Computed values

* Cd0.8125Mg0.1875S0.0625Te0.9375/CdxMg1−xTe (x = 0.5) heterojunction (substrate: CdTe(001)): HSE06 + spin-orbit coupling ΔE_c (second layer relative to the first layer) 0.392 eV, ΔE_v (first layer relative to the second layer) 0.203 eV, computed E_g(first layer) 1.454 eV, computed E_g(second layer) 2.049 eV
* Zn0.625Cd0.375S/AlP on Zn0.375Mg0.625S(110): HSE06 + spin-orbit coupling (remark: this method failed a lab check: barrier for electrons) ΔE_c (second layer relative to the first layer) 0.118 eV
* barium titanate/SrSnxTi1−xO3 (x = 0.5) heterojunction (substrate: SrSn0.5Ti0.5O3(001)): a dielectric-dependent hybrid + spin-orbit coupling (remark: this method failed a lab check: barrier for electrons) ΔE_c (second layer relative to the first layer) 1.445 eV
* AlxGa1−xP (x = 0.6875)/AlxGa1−xP (x = 0.3125) heterojunction (substrate: GaP(001)): HSE06 + spin-orbit coupling ΔE_c (second layer relative to the first layer) 0.232 eV, ΔE_v (first layer relative to the second layer) -0.216 eV, computed E_g(first layer) 2.203 eV, computed E_g(second layer) 2.218 eV
* In0.25Ga0.75As0.3125P0.6875/AlAs on AlAs0.8125P0.1875(001): HSE06 + spin-orbit coupling ΔE_c (second layer relative to the first layer) -0.090 eV, ΔE_v (first layer relative to the second layer) 0.268 eV, computed E_g(first layer) 1.758 eV, computed E_g(second layer) 1.936 eV
* In0.8125Al0.1875P/InAs0.75P0.25 on In0.5625Al0.4375As(001): HSE06 + spin-orbit coupling ΔE_c (second layer relative to the first layer) -0.600 eV, ΔE_v (first layer relative to the second layer) -0.472 eV, computed E_g(first layer) 1.640 eV, computed E_g(second layer) 0.568 eV
* Mg0.3125Zn0.6875O/Mg0.375Cd0.0625Zn0.5625O on ZnO(0001): HSE06 + spin-orbit coupling ΔE_c (second layer relative to the first layer) -0.109 eV, computed E_g(first layer) 3.149 eV, computed E_g(second layer) 3.101 eV
* AlP1−xSbx (x = 0.1875)/In0.0625Al0.6875Ga0.25P heterojunction (substrate: GaP(001)): HSE06 + spin-orbit coupling ΔE_c (second layer relative to the first layer) 0.215 eV, ΔE_v (first layer relative to the second layer) 0.703 eV, computed E_g(first layer) 1.244 eV, computed E_g(second layer) 2.163 eV